Simulation summary

formula; symmetry; theory; result
PdK₂S₂; Immm, #71; HSE06; calculated lowest direct bandgap 2.82 eV
ThCs₂I₆; Fm3̄m, #225; HSE06; calculated lowest direct bandgap 3.83 eV
Cu₃NaS₂; P4̄2m, #111; HSE06; "calculated lowest direct bandgap 2.70 eV; density 3.46 g/cc; signed distance to the hull of all other phases (positive above) 49 meV atom⁻¹"
NbMnF₆; P1̄, #2; r2SCAN; calculated lowest direct bandgap 0.85 eV